Calculated properties

* lead lanthanum oxide Pb2La2O7 (Fd-3m, cubic), start: r²SCAN: G0W0 from r2SCAN smallest direct quasiparticle gap from G0W0 on top of r2SCAN 2.31 eV, energy difference between the lowest direct and fundamental quasiparticle gaps (G₀W₀, r²SCAN starting point) 0.00 eV
* lithium titanium oxide Li3Ti4O9 (Cm, monoclinic): r2SCAN E_form -3.03 eV per atom
* Nb-Ir-Be-Ga compound Nb4Ir4Be3Ga4 (P-43m, cubic): r2SCAN cell volume per atom 14.8 Å3/atom
* rhenium cobalt beryllium silicide Re2Co2BeSi (Cmcm, orthorhombic): r2SCAN cell volume per atom 11.0 Å3/atom
* Y3Fe2Si3 (Cmcm): r2SCAN net spin moment 0.00 μB per atom
* sodium calcium tantalum oxide NaCa2Ta3O10 (I-4m2, tetragonal): r2SCAN+rVV10 net spin moment 0.00 μB per atom
* potassium tungsten technetium oxide K2WTcO6 (P4/mmm, tetragonal): HSE06 computed band gap 2.38 eV
* sodium gold chloride NaAuCl2 (C2/m, monoclinic): HSE06+D3 computed band gap 4.39 eV
* KSmGeSe4 (P21, monoclinic): r2SCAN (remark: 4f moments left out) net spin moment 0.00 μB per atom
* γ-Mg17Al12: r2SCAN cell volume per atom 19.6 Å3/atom
* Te6ICl2 (Cm, monoclinic): r2SCAN+rVV10 density ρ 5.30 g/cm^3, crystal binding energy relative to isolated atoms 2.36 eV per atom
* Ag3MnV2O8 (C2/m): r2SCAN+U E_form -1.64 eV per atom
* lanthanum vanadium nitride La5V4N10 (I4/mmm, tetragonal): PBE net spin moment 0.00 μB per atom
* thallium zinc chloride TlZnCl4 (P-3, trigonal): rev-vdW-DF2 E_form -1.08 eV per atom
* BaFeNiSb2 (I-4m2): r2SCAN density ρ 6.77 g/cm^3, decomposition energy ΔEd (compound minus competing phases) 130 meV atom⁻¹, crystal binding energy relative to isolated atoms 3.76 eV per atom, total DOS at the Fermi energy 0.44 per eV per atom
* neptunium silver gold germanide Np2AgAu3Ge4 (P-4m2, tetragonal): r2SCAN net spin moment 0.00 μB per atom